Formula	Case	Method	Remark	Result
a-Ga2O3	Ga atom (neighbours O at 1.86, 1.95, 1.97 and 2.09 Å; H at 1.65 Å; nearest metal Ga at 2.95 Å; 1.65 Å from the defect) at an O vacancy holding one H (charge +1; as H on metal; the missing O was bonded to 3 Ga; nearest metals Ga at 1.9 Å, Ga at 2.1 Å, Ga at 2.1 Å, Ga at 3.0 Å and Ga at 3.2 Å)	HSE06 ΔSCF on r2SCAN geometries	not checked against measurements; a learned potential made the glass; without the cell's charged background, about 0.2 eV higher per unit of positive charge	Ga 2p XPS binding energy shift vs. the mean over Ga atoms in the defect-free film -0.14 eV
amorphous Ga-Zn-O with Ga:Zn = 2:1	nearest metal to an H on metal at an O vacancy holding one H (charge +1)	LAK ΔSCF on r2SCAN geometries	not checked against measurements; a learned potential made the glass; without the cell's charged background, about 0.2 eV higher per unit of positive charge; some sites include a lasting rearrangement of the glass	Ga 2p BE shift vs. the defect-free film's Ga mean (average of 23 Ga sites) 0.07 eV; lowest Ga 2p binding energy shift among 23 Ga sites with respect to the Ga average in the defect-free film -0.97 eV; shift in Ga 2p core-electron binding energy (ΔCEBE) from the Ga average of the film without defects, maximum of 23 gallium sites 0.66 eV; ΔBE(Ga 2p) vs. the defect-free film's Ga mean, avg. of the 18 sites bonded to 3 O + 1 H 0.14 eV; ΔBE(Ga 2p) vs. the defect-free film's Ga mean, avg. of the 5 sites bonded to 4 O + 1 H -0.17 eV
a-InGaZnO (In:Ga:Zn = 1:4:1)	nearest metal to an H on metal at an O vacancy holding one H (charge +1)	HSE06 ΔSCF on r2SCAN geometries	not checked against measurements; a learned potential made the glass; without the cell's charged background, about 0.2 eV higher per unit of positive charge	Ga 2p BE shift vs. the defect-free film's Ga mean (average of 21 Ga sites) 0.14 eV; lowest Ga 2p binding energy shift among 21 Ga sites with respect to the Ga average in the defect-free film -0.52 eV; shift in Ga 2p core-electron binding energy (ΔCEBE) from the Ga average of the film without defects, maximum of 21 gallium sites 0.72 eV; ΔBE(Ga 2p) vs. the defect-free film's Ga mean, avg. of the 14 sites bonded to 3 O + 1 H 0.24 eV; ΔBE(Ga 2p) vs. the defect-free film's Ga mean, avg. of the 7 sites bonded to 4 O + 1 H -0.06 eV
Si3N4 on polar-face GaN	Ga atom (bonded to 3 N at 1.96 to 2.09 Å and 1 Ga at 2.65 Å; 1.8 Å from the defect's centre; 6.2 Å into the GaN from the interface at the Ga face (0001) of GaN) at an N vacancy (charge -1; 6.0 Å into the GaN from the interface at the N face (000-1) of GaN) in a stack	r2SCAN ΔSCF on HSE06 geometries	atoms' shifts narrowly missed their lab check; one small model of the interface	Ga 2p chemical shift relative to the same atom in the absence of the defect -0.82 eV
SiO2 on the polar faces of GaN	Ga atom (bonded to 1 F at 1.76 Å and 3 N at 1.91 to 1.94 Å; bonded to the added F; 0.9 Å into the GaN from the interface at the Ga face (0001) of GaN) at a Ga dangling bond (backed by three N) with added F (charge 0; at the interface at the Ga face (0001) of GaN) in a stack	PBEsol ΔSCF on HSE06 geometries	atoms' shifts narrowly missed their lab check; one small model of the interface	Ga 2p chemical shift relative to the same atom in the absence of the defect 0.27 eV; initial-state term of ΔE_B(Ga 2p) relative to the same atom in the defect-free model -0.07 eV; final-state (screening) contribution to the Ga 2p binding energy shift relative to the same atom in the defect-free structure 0.34 eV
amorphous Ga-Zn-O with Ga:Zn = 1:1	Ga atom (neighbours O at 1.93, 1.94, 1.99 and 2.11 Å; H at 1.55 Å; nearest metal Ga at 2.83 Å; 1.55 Å from the defect) at interstitial H (charge -1; as H on metal; nearest metals Ga at 1.5 Å, Zn at 2.1 Å, Ga at 2.7 Å, Zn at 2.9 Å and Ga at 3.1 Å)	HSE06 ΔSCF on r2SCAN geometries	not checked against measurements; a learned potential made the glass; usually not the lowest form at this charge; without the cell's charged background, about 0.2 eV higher per unit of positive charge	Ga 2p XPS binding energy shift vs. the mean over Ga atoms in the defect-free film -0.52 eV
amorphous Ga-Zn-O with Ga:Zn = 5:1	Ga atom (neighbours O at 1.84, 1.84 and 1.87 Å; H at 1.60 Å; nearest metal Zn at 2.97 Å; 1.6 Å from the defect) at an O vacancy holding one H (charge +1; as H on metal; the missing O was bonded to 3 Ga; nearest metals Ga at 1.9 Å, Ga at 2.0 Å, Ga at 2.3 Å, Ga at 3.4 Å and Ga at 3.4 Å)	HSE06 ΔSCF on r2SCAN geometries	not checked against measurements; a learned potential made the glass; without the cell's charged background, about 0.2 eV higher per unit of positive charge	Ga 2p XPS binding energy shift vs. the mean over Ga atoms in the defect-free film 0.25 eV
amorphous In-Ga-O with In:Ga = 1:5	metal with a share of the trapped electrons at an O vacancy holding one H (charge -1; with two electrons trapped on metals)	HSE06 ΔSCF on r2SCAN geometries	not checked against measurements; a learned potential made the glass; without the cell's charged background, about 0.2 eV higher per unit of positive charge; some sites may ionize in a larger cell; some sites aren't minima in HSE06; some sites include a lasting rearrangement of the glass; most sites are probably less stable than at charge +1	Ga 2p BE shift vs. the defect-free film's Ga mean (average of 42 Ga sites) -0.65 eV; lowest Ga 2p binding energy shift among 42 Ga sites with respect to the Ga average in the defect-free film -1.60 eV; shift in Ga 2p core-electron binding energy (ΔCEBE) from the Ga average of the film without defects, maximum of 42 gallium sites -0.19 eV; Ga 2p XPS binding-energy shift from the element's average in the defect-free film (mean over the 25 sites 3-fold coordinated by O) -0.67 eV; ΔBE(Ga 2p) vs. the defect-free film's Ga mean, avg. of the 9 sites bonded to 3 O + 1 H -0.68 eV; Ga 2p XPS binding-energy shift from the element's average in the defect-free film (mean over the 6 sites 4-fold coordinated by O) -0.58 eV
a-InGaZnO (In:Ga:Zn = 1:3:6)	nearest metal to an H on metal at interstitial H (charge -1)	r2SCAN ΔSCF	not checked against measurements; a learned potential made the glass; without the cell's charged background, about 0.2 eV higher per unit of positive charge; some sites include a lasting rearrangement of the glass; most sites probably have a lower form	Ga 2p BE shift vs. the defect-free film's Ga mean (average of 8 Ga sites) -0.21 eV; lowest Ga 2p binding energy shift among 8 Ga sites with respect to the Ga average in the defect-free film -0.49 eV; shift in Ga 2p core-electron binding energy (ΔCEBE) from the Ga average of the film without defects, maximum of 8 gallium sites 0.19 eV; Zn 2p BE shift vs. the defect-free film's Zn mean (average of 23 Zn sites) 0.11 eV; lowest Zn 2p binding energy shift among 23 Zn sites with respect to the Zn average in the defect-free film -0.30 eV; shift in Zn 2p core-electron binding energy (ΔCEBE) from the Zn average of the film without defects, maximum of 23 zinc sites 0.74 eV
amorphous In-Ga-O with In:Ga = 2:1	Ga atom (neighbours O at 1.80, 1.88 and 1.91 Å; H at 1.74 Å; nearest metal In at 3.21 Å; 1.74 Å from the defect) at an O vacancy holding two H (charge +2; as one H on metal and a hydroxyl; the missing O was bonded to 2 In and 1 Ga; nearest metals Ga at 1.9 Å, In at 2.2 Å, In at 2.2 Å, In at 3.4 Å and In at 3.7 Å)	HSE06 ΔSCF on r2SCAN geometries	not checked against measurements; a learned potential made the glass; without the cell's charged background, about 0.2 eV higher per unit of positive charge	Ga 2p XPS binding energy shift vs. the mean over Ga atoms in the defect-free film 0.52 eV
a-InGaZnO (In:Ga:Zn = 2:3:1)	Ga atom (neighbours O at 1.84, 1.84 and 1.85 Å; H at 1.62 Å; nearest metal Ga at 3.11 Å; 1.62 Å from the defect) at an O vacancy holding one H (charge +1; as H on metal; the missing O was bonded to 1 In and 2 Ga; nearest metals Ga at 1.8 Å, In at 2.2 Å, Ga at 2.5 Å, Ga at 3.4 Å and Ga at 3.8 Å)	HSE06 ΔSCF on r2SCAN geometries	not checked against measurements; a learned potential made the glass; without the cell's charged background, about 0.2 eV higher per unit of positive charge	Ga 2p XPS binding energy shift vs. the mean over Ga atoms in the defect-free film -0.20 eV
amorphous In-Ga-Zn oxide (In:Ga:Zn = 3:2:1)	Ga atom (neighbours O at 1.91, 1.91, 1.92, 1.95 and 2.01 Å; nearest metal In at 3.08 Å), defect-free, quenched sample 5	r2SCAN ΔSCF	not checked against measurements; a learned potential made the glass	Ga 2p XPS binding energy shift vs. the mean over Ga atoms in the defect-free film 0.10 eV